Calculated properties

Q: What does LAK ΔSCF on r2SCAN geometries give for a Ga atom (with a share of the trapped electrons; neighbours O at 1.85, 1.89 and 1.92 Å; nearest metal Zn at 2.47 Å; 4.17 Å from the defect) at interstitial H (charge -1; as a hydroxyl; nearest metals Zn at 2.4 Å, Ga at 2.4 Å, Zn at 2.5 Å, Zn at 2.7 Å and Zn at 2.7 Å) in non-crystalline Ga-Zn oxide of metal composition Ga:Zn = 1:5 (remark: not checked against measurements; a learned potential made the glass; metals trap two of the electrons, and in HSE06 such forms are almost never as stable as charge +1; includes a lasting rearrangement of the glass; without the cell's charged background, about 0.2 eV higher per unit of positive charge)?
A: The core-level Ga 2p binding-energy shift (relative to its element's mean in the defect-free film) is -0.79 eV.

Q: What does r2SCAN with half a core hole give for an O atom (neighbours Ga at 1.85 Å (which has 4 O), Ga at 1.85 Å (4 O), Zn at 2.02 Å (4 O)) in amorphous Ga-Zn oxide (Ga:Zn = 2:1) (defect-free, quenched sample 4, 1 eV broadening, energy scale calibrated to ZnO's measured peak) (remark: such values missed their lab check; a learned potential made the glass)?
A: The onset of the O K-edge absorption (where the cross-section reaches 0.25 Mb) is 532.28 eV, the centroid of the O K-edge absorption (over 528 to 548 eV) is 539.20 eV, the peak energy of the O K-edge absorption (1st of 3 peaks) is 534.3 eV, the peak energy of the O K-edge absorption (2nd of 3 peaks) is 539.1 eV and the peak energy of the O K-edge absorption (3rd of 3 peaks) is 546.0 eV.

Q: What does GGA-PBEsol give for the polar Pca2₁ phase of Hf$_{0.5}$Zr$_{0.5}$O$_2$ with 12.5 cat.% Tm and compensating vacancies on 3.12% of O sites (zero pressure, single Hf$_{14}$Zr$_{14}$Tm$_4$O$_{62}$ SQS realization, uniform (no nucleation or domain walls) switching via Pbcm with through-plane O displacement past the cations) (remark: the same calculation in r2SCAN+rVV10 missed its lab check; real films switch at far lower fields)?
A: The intrinsic coercive field from the path's steepest slope (forward) is 24.3 MV/cm and the intrinsic coercive field from the path's steepest slope (backward) is 29.6 MV/cm.

Q: What does DD-PBE0 give for interstitial H in amorphous In-Sn oxide (In:Sn = 9:1) (153-atom sample no. 1) (remark: a learned potential made the glass; not checked against measurements)?
A: The transition level below conduction band (+1/-1, between each charge's most stable site, counting only the hydride at -1) is -1.37 eV and the transition level below conduction band (+1/-1, between each charge's most stable site) is -0.96 eV.

Task: estimate the r²SCAN result for a free-standing 0.86 nm diameter [110] nanowire of AlNb$_3$ (Pm$\bar{3}$n) (wire stoichiometry Al$_6$Nb$_{18}$, 24 atoms in the 1D unit cell) (remark: not checked against measurements; magnetic here, unlike the bulk, perhaps spuriously).
Answer: excess energy over the bulk crystal (0 K) 1.196 eV/atom and excess energy per nominal surface area (0 K) 2.32 J/m²

Q: What does rev-vdW-DF2 give for subsurface interstitial C under the stepped Rh(211) surface (1.4 C atoms/nm², most stable site 2.15 to 4.3 Å deep)?
A: The vibrational frequency of C in the fixed host (lowest of three modes) is 569 cm⁻¹, the vibrational frequency of C in the fixed host (middle of three modes) is 573 cm⁻¹ and the vibrational frequency of C in the fixed host (highest of three modes) is 574 cm⁻¹.

Q: What does GGA-PBEsol give for a single yttrium adatom on a bare AlN(10$\bar{1}$0) surface (remark: the same calculation in r2SCAN+rVV10 missed its lab check on metal adatoms)?
A: The adsorption energy from the free atom (negative if bound) is -4.564 eV.

Task: estimate the r2SCAN on r2SCAN+rVV10 geometries result for a surface O atom (bonded to H and Si, and to Cu of the adsorbate; level with the adsorbate-free surface's top heavy atom) beside the adsorbed product of the step O-H* + Cu(dmap)2 → O-Cu(dmap)* + Hdmap (dmap = 1-dimethylamino-2-propoxo) on (101) surface of α-cristobalite SiO$_2$ with a single-silanol density of 4.9 nm⁻² (surface concentration Γ = 0.61 nm⁻²) (remark: the product may have lower forms).
Answer: Bader charge of O (ground state) -1.47 e and Bader charge of O (with the core hole, counting its charge) -0.88 e